Computed values

formula & space group & case & theory & remark & workfunction [eV] \\
\hline
NaCl-type americium monophosphide (110) surface & - & film 6.0 angstroms in thickness & r2SCAN & - & 3.4 \\
PtCs4O4 & - & (010)-oriented film, thickness ≈ 13 Å, indices referred to the ordered cell & PBEsol & - & 3.4 \\
IrBa2O3 (010) surface & Immm & film 6.0 angstroms in thickness & HSE06 & - & 3.0 \\
ZrNiCuAl & P-6m2 & (11-20) surface, 10.3 Å film & LDA & - & 4.6 \\
MoNb2Ge6 (001) surface & C222 & film 13.4 angstroms in thickness & r2SCAN & - & 4.1 \\
WTaS2Se2 & - & two-dimensional crystal & r2SCAN & doubtful & 5.9 \\
CrMoNbTa (110) surface & F-43m & film 6.6 angstroms in thickness & HSE06 & doubtful & 4.7 \\
Pt2La5 (001) surface & C2/c & film 10.8 angstroms in thickness & SG4 & - & 2.9 \\
Ba2AgO4 & I4/mmm & (001) surface, 12.9 Å film & PBEsol & - & 3.6 \\
Hf2RuAu6 & C2/m & (100) surface, 12.0 Å film & r²SCAN+SOC & - & 4.4 \\
Ti5MnIr6 & P2/m & (001) surface, 19.8 Å film & r2SCAN & not the ground state & 4.5 \\
AuCu & I41/amd & (001) surface, 12.0 Å film & HSE06 & - & 4.6 \\
GaZnCuIr & - & (100)-oriented film, approximately 10 Å thick, with Li on the outermost Cu sites & PBEsol & - & 4.2 \\
TaMoTe4 & - & Bi substituting for Te (site 2 of 4) in a sheet, 1 in 24 & optPBE-vdW & doubtful & 4.9 \\
Co4PdNi & P3m1 & (11-20) surface, 5.1 Å film & PBEsol & - & 4.6 \\
AgSr2 (001) surface & C2/m & film 15.0 angstroms in thickness & r2SCAN & - & 2.5 \\
AlGa2Rh4Y (10-10) surface & R-3m & film 5.0 angstroms in thickness & r2SCAN & - & 3.9 \\
ZnNaK2F6 (110) surface & Fm-3m & film 5.9 angstroms in thickness & r2SCAN & - & 7.6 \\
Sr2CaIr & Pnma & (010) surface, 14.5 Å film & vdW-DF3-opt1 & doubtful: the k-mesh, or the interpolation on it, may be too coarse & 2.6 \\
Ba2LaAg6 & P6/mmm & (10-10) surface, 14.4 Å film & r2SCAN & - & 2.9 \\
Sc4FeZn3 & P4/mmm & (110) surface, 9.1 Å film & r2SCAN & doubtful & 3.7 \\
Pt8Ru (110) surface & I4/mmm & film 17.6 angstroms in thickness & r²SCAN+SOC & - & 5.6 \\
ScZrZn2 & P4/mmm & (110) surface, 4.6 Å film & r²SCAN+SOC & - & 3.6 \\
Mg2Ru2Sn & P4/mbm & (100) surface, 9.9 Å film & r²SCAN+SOC & - & 3.9 \\